crystal & space group & case & functional & remark & electron affinity [eV] \\
\hline
PbO & P63mc & sheet, 4 layers & vdW-DF-cx & doubtful & 2.38 \\